First-principles data

| Formula | Case | Method | Remark | Thermodynamic threshold energy at 0 K [eV] |
|---|---|---|---|---|
| loss of Cl⁻ from CuHCl on gas-phase electron attachment to leave neutral CuH | - | r2SCAN-D4//ωB97X-D3(BJ) | not checked against measurements | -0.90 |
| the gas-phase dissociative electron attachment e⁻ + ZnH(OtBu) → Zn(OtBu)⁻ + H | - | B2GP-PLYP-D3(BJ)//ωB97X-D3(BJ) | not checked against measurements | 1.72 |
| the gas-phase dissociative ionization e⁻ + MnI(CO) → Mn(CO) + I⁺ + 2 e⁻ | - | ωB97M-V//ωB97X-D3(BJ) | not checked against measurements; includes a large, rough spin-orbit shift; a ligand is only loosely held, with no true bond | 12.93 |
| gas-phase dissociative electron attachment e⁻ + Mo(iPrCp)2H → Mo(iPrCp)2 + H⁻ | - | B2GP-PLYP-D3(BJ)//ωB97X-D3(BJ) | not checked against measurements | 2.19 |
| loss of Br⁻ from WCl2Br on gas-phase electron attachment to leave neutral WCl2 | - | B2GP-PLYP-D3(BJ)//ωB97X-D3(BJ) | not checked against measurements; a ground state's spin is unsure | 0.69 |
| gas-phase ion-pair formation e⁻ + MoOCl(NEtMe) → MoOCl⁻ + NEtMe⁺ (rearranged) + e⁻ | - | ωB97M-V//ωB97X-D3(BJ) | not checked against measurements; a ground state's spin is unsure | 6.99 |
| loss of Cl⁻ from MoCl2 on gas-phase electron attachment to leave neutral MoCl | - | B2GP-PLYP-D3(BJ)//ωB97X-D3(BJ) | not checked against measurements | 0.44 |
| gas-phase dissociative ionization e⁻ + ZnMe(CF3) → Zn(CF3) + CH3⁺ + 2 e⁻ | - | CCSD(T)//ωB97X-D3(BJ) | not checked against measurements | 13.07 |
| the gas-phase dissociative ionization e⁻ + ZnMeBr → ZnMe⁺ + Br + 2 e⁻ | - | CCSD(T)//ωB97X-D3(BJ) | not checked against measurements | 11.42 |
| the gas-phase dissociative ionization e⁻ + ZrCl3(OiPr) → ZrCl2(OiPr)⁺ + Cl + 2 e⁻ | - | r2SCAN-D4//ωB97X-D3(BJ) | not checked against measurements | 11.95 |
| the gas-phase ion-pair formation e⁻ + TaCl2(NH2) → TaCl(NH2)⁺ + Cl⁻ + e⁻ | - | B2GP-PLYP-D3(BJ)//ωB97X-D3(BJ) | not checked against measurements; a ground state's spin is unsure | 8.52 |
| TiHF⁺ + H + 2e⁻ channel in electron ionization of gaseous TiH2F | - | PBE0-D3(BJ)//ωB97X-D3(BJ) | not checked against measurements | 10.20 |
| dissociative (e,2e) reaction of gas-phase SiCl2BrI leading to neutral SiCl2Br and the I⁺ ion | - | PBE0-D3(BJ)//ωB97X-D3(BJ) | not checked against measurements | 13.37 |
| gas-phase ion-pair formation e⁻ + SiH2(SMe2) → SiH(SMe2)⁺ + H⁻ + e⁻ | - | B2GP-PLYP-D3(BJ)//ωB97X-D3(BJ) | not checked against measurements | 8.88 |
| the gas-phase dissociative electron attachment e⁻ + Nb(NtBu)Br2 → NbBr2 + NtBu⁻ | - | ωB97M-V//ωB97X-D3(BJ) | not checked against measurements | 5.02 |
| gas-phase dissociative electron attachment e⁻ + SiF3(Me-amd) → SiF2(Me-amd) + F⁻ | Me-amd: N,N'-dimethylacetamidinato | B2GP-PLYP-D3(BJ)//ωB97X-D3(BJ) | not checked against measurements | 3.52 |
| the gas-phase dissociative ionization e⁻ + HiPr-fmd → (CH3)2CHNHCHNC(CH3)2 + H⁺ + 2 e⁻ | parent molecule: N,N'-diisopropylformamidine | B2GP-PLYP-D3(BJ)//ωB97X-D3(BJ) | this method's mean absolute error is over its lab check's limit | 17.17 |
| the gas-phase dissociative ionization e⁻ + Ni(acac) → Ni + acac⁺ (rearranged) + 2 e⁻ | acac: acetylacetonato | PBE0-D3(BJ)//ωB97X-D3(BJ) | not checked against measurements | 12.27 |
| the gas-phase dissociative ionization e⁻ + n-C5H12 → nBu⁺ (rearranged) + CH3 + 2 e⁻ | parent molecule: pentane | B2GP-PLYP-D3(BJ)//ωB97X-D3(BJ) | this method's mean absolute error is over its lab check's limit | 10.71 |
| MoHCl2⁻ + Cl dissociation channel of electron attachment to an isolated MoHCl3 molecule | - | B2GP-PLYP-D3(BJ)//ωB97X-D3(BJ) | not checked against measurements | 1.57 |
| the gas-phase dissociative electron attachment e⁻ + MoO2(OEt) → MoO2⁻ + OEt | - | B2GP-PLYP-D3(BJ)//ωB97X-D3(BJ) | not checked against measurements; a structure keeps a stray imaginary mode | 2.71 |
| gas-phase dissociative ionization e⁻ + SiMe3(NMe2) → SiMe3 + NMe2⁺ + 2 e⁻ | - | ωB97M-V//ωB97X-D3(BJ) | not checked against measurements; a ground state's spin is unsure; the ion is taken intact, though it has a lower isomer | 12.95 |
| electron-impact fragmentation of SnH3(NH2) gas into the positive ion SnH3⁺ and the negative ion NH2⁻ | - | B2GP-PLYP-D3(BJ)//ωB97X-D3(BJ) | not checked against measurements | 10.03 |
| the gas-phase dissociative electron attachment e⁻ + Cu(acac)2 → Cu(acac)⁻ + acac | acac: acetylacetonato | ωB97M-V//ωB97X-D3(BJ) | not checked against measurements | 2.73 |